DFT results

harmonic transition-state theory on r²SCAN+rVV10//rev-vdW-DF2 predicts that the reaction Ru(Me-amd)2(CO)2* → Ru(CH3NC(CH3)NCH2)(Me-amd)(CO)2* + H* on Ru(0001) precovered with 1.3 Me-amd per nm² (1.59 nm² cell, Me-amd: N,N'-dimethylacetamidinate) (remark: the same calculation in rev-vdW-DF2 missed its lab check on clean surfaces' barriers; the search may have missed a lower arrangement of the layer; may be too fast, as any rise to the separated fragments isn't counted) has a log10 of the forward rate constant in s⁻¹ at 200 °C of 9.2, a log10 of the forward rate constant in s⁻¹ at 300 °C of 9.9, a log10 of the forward rate constant in s⁻¹ at 400 °C of 10.3 and a log₁₀ of the reaction probability per gas-surface collision at 300 °C, without blocking by the layer of 0.0. harmonic transition-state theory on optB88-vdW//rev-vdW-DF2 gives the reaction SiBrCl2* → SiBrCl* + Cl* on Mo/Si-terminated tetragonal MoSi2(110) (remark: the same calculation in rev-vdW-DF2 missed its lab check on barriers) a log10 of the forward rate constant in s⁻¹ at 200 °C of 11.5, a log10 of the forward rate constant in s⁻¹ at 300 °C of 11.8, a log10 of the forward rate constant in s⁻¹ at 400 °C of 11.9 and a 300 °C reverse rate constant per site at unit coverages, log10(k/s⁻¹) of 10.5. harmonic transition-state theory on rev-vdW-DF2 predicts that the surface step Ir(acac)(CO)2* → Ir(acac)(CO)* + CO* on Zn-precovered Ir(111) (15.5 Zn/nm²) (1.61 nm² cell, acac: acetylacetonate) (remark: this method missed its lab check on clean surfaces' barriers; may be too fast, as any rise to the separated fragments isn't counted) has a log10 of the forward rate constant in s⁻¹ at 200 °C of 1.4, a log10 of the forward rate constant in s⁻¹ at 300 °C of 3.6, a log10 of the forward rate constant in s⁻¹ at 400 °C of 5.1 and a log10 of the probability of reaction per surface impingement from the gas at 300 °C of -7.0. harmonic transition-state theory on rev-vdW-DF2 gives the reaction Hf(CH3O)(MeCp)2N* → Hf(CH3O)(MeCp)2* + N* on Hf/N-terminated HfN(100) (remark: this method missed its lab check on barriers) a log10 of the forward rate constant in s⁻¹ at 200 °C of -16.4, a log10 of the forward rate constant in s⁻¹ at 300 °C of -11.3, a log10 of the forward rate constant in s⁻¹ at 400 °C of -7.7 and a 300 °C reverse rate constant per site at unit coverages, log10(k/s⁻¹) of 8.1. harmonic transition-state theory on RPBE//rev-vdW-DF2 gives the reaction Al(iPr-amd)I* → AlI* + iPr-amd* on Al/Cu-terminated θ-CuAl2(101) (iPr-amd: N,N'-diisopropylacetamidinate) a log10 of the forward rate constant in s⁻¹ at 200 °C of -1.8, a log10 of the forward rate constant in s⁻¹ at 300 °C of 0.7, a log10 of the forward rate constant in s⁻¹ at 400 °C of 2.4 and a 300 °C reverse rate constant per site at unit coverages, log10(k/s⁻¹) of 2.0. harmonic transition-state theory on r²SCAN+rVV10//rev-vdW-DF2 predicts that the reaction Co(CO)4* → Co(CO)3* + CO* on Co/Si-terminated CoSi(100) precovered with 3.4 CO per nm² (1.17 nm² cell) (remark: the same calculation in rev-vdW-DF2 missed its lab check on clean surfaces' barriers; it may split as it lands; only an estimate, as no saddle converged; the slab's lower magnetic state isn't used; may be too fast, as any rise to the separated fragments isn't counted) has a log10 of the forward rate constant in s⁻¹ at 200 °C of 11.3, a log10 of the forward rate constant in s⁻¹ at 300 °C of 11.7 and a log10 of the forward rate constant in s⁻¹ at 400 °C of 12.0. harmonic transition-state theory on rev-vdW-DF2 predicts that the reaction MoOCl4* → MoCl4* + O* on Mo(321) precovered with 7.2 Cl per nm² (1.11 nm² cell) (remark: this method missed its lab check on clean surfaces' barriers; an adsorbed state may be short-lived; it may split as it lands; the layer rearranges into a higher form than its reference, and a lower one may exist; further bonds break past the saddle) has a log10 of the forward rate constant in s⁻¹ at 200 °C of 12.3, a log10 of the forward rate constant in s⁻¹ at 300 °C of 12.4 and a log10 of the forward rate constant in s⁻¹ at 400 °C of 12.4. harmonic transition-state theory on r²SCAN+rVV10//rev-vdW-DF2 gives the reaction Rh(CH2CHCHCH2)(Cp)* + O* → Rh(CH2CHCCH2)(Cp)* + OH* on Rh(211) precovered with 7.9 O per nm² (1.78 nm² of surface per periodic cell) (remark: the same calculation in rev-vdW-DF2 missed its lab check on clean surfaces' barriers; the layer rearranges into a higher form than its reference, and a lower one may exist; the barrier may be too high, as the path starts above the reactants' lowest state; the slab's lower magnetic state isn't used; may be too fast, as any rise to the separated fragments isn't counted) a log10 k_fwd (s⁻¹ per site, unit coverages) at 200 °C of -1.9, a log10 k_fwd (s⁻¹ per site, unit coverages) at 300 °C of 0.8 and a log10 k_fwd (s⁻¹ per site, unit coverages) at 400 °C of 2.7. harmonic transition-state theory on rev-vdW-DF2 predicts that the reaction Ni(tmeda)Cl2* + Al(C2H5)2* → Ni(tmeda)Cl* + Al(C2H5)2Cl* on Al-terminated Ni2Al3(10-11) (tmeda: tetramethylethylenediamine) (remark: this method missed its lab check on barriers) has a log10 k_fwd (s⁻¹ per site, unit coverages) at 200 °C of 5.1, a log10 k_fwd (s⁻¹ per site, unit coverages) at 300 °C of 6.3, a log10 k_fwd (s⁻¹ per site, unit coverages) at 400 °C of 7.1 and a 300 °C reverse rate constant per site at unit coverages, log10(k/s⁻¹) of 1.9. harmonic transition-state theory on RPBE//rev-vdW-DF2 predicts that the reaction SiH3Cl* → SiH2Cl* + H* on Si-terminated C54-TiSi2(111) precovered with 5.9 I per nm² (1.36 nm² cell) (remark: the layer has a lower arrangement that the search missed; the saddle has no imaginary mode on a rigid slab; the surface itself rearranges; the layer rearranges into a higher form than its reference, and a lower one may exist; the reactant is unbound in this method, so this means little) has a log10 of the forward rate constant in s⁻¹ at 200 °C of 1.0, a log10 of the forward rate constant in s⁻¹ at 300 °C of 2.7 and a log10 of the forward rate constant in s⁻¹ at 400 °C of 3.9. harmonic transition-state theory on RPBE//rev-vdW-DF2 gives the dissociation of adsorbed Ni(CH2CHCH2)2 into adsorbed Ni(CH2CHCH2)(CH2CHCH) and H on CH2CHCH2-precovered Ni/Si-terminated NiSi(111) (1.7 CH2CHCH2/nm²) (1.16 nm² of surface per periodic cell) (remark: the layer rearranges into a higher form than its reference, and a lower one may exist; may be too fast, as any rise to the separated fragments isn't counted) a log10 of the forward rate constant in s⁻¹ at 200 °C of 6.4, a log10 of the forward rate constant in s⁻¹ at 300 °C of 7.7, a log10 of the forward rate constant in s⁻¹ at 400 °C of 8.6 and a log₁₀ of the reaction probability per gas-surface collision at 300 °C, without blocking by the layer of -8.6. harmonic transition-state theory on RPBE//rev-vdW-DF2 predicts that the reaction CH3CH(CH3)NC(CH3)NC(CH3)CH3* → CH3CH(CH2)NC(CH3)NC(CH3)CH3* + H* on Al-terminated NiAl(100) has a log10 of the forward rate constant in s⁻¹ at 200 °C of -1.3, a log10 of the forward rate constant in s⁻¹ at 300 °C of 1.0, a log10 of the forward rate constant in s⁻¹ at 400 °C of 2.6, a 300 °C reverse rate constant per site at unit coverages, log10(k/s⁻¹) of -2.1 and a log10 of the probability of reaction per surface impingement from the gas at 300 °C of -4.2.